In₂AlGaAs₄ [Pm], under uniaxial strain of +1.5% in the [100] direction by SevenNet-l3i5 (machine-learned potential) -> cell volume per atom 26.8 Å³/atom
NaLi₃H₈N₄ [C2], P = 4.5 GPa by GGA-PBEsol (remark: without LO-TO splitting) -> highest phonon wavenumber at q = 0 (without LO–TO splitting) 3413 cm-1